DFT results

Task: estimate the DFT (r2SCAN) result for Au1 Rh4 Sn3 Sr2 [P-4m2, tetragonal].
Answer: average volume of strontium atoms by Bader partitioning 18.6 Å3, average volume of rhodium atoms by Bader partitioning 22.8 Å3, average volume of gold atoms by Bader partitioning 23.5 Å3 and average volume of tin atoms by Bader partitioning 21.9 Å3

Q: What does DFT (r2SCAN) give for Cr7 W1 [R-3m, rhombohedral]?
A: The average volume of tungsten atoms by Bader partitioning is 18.3 Å3 and the average volume of chromium atoms by Bader partitioning is 12.6 Å3.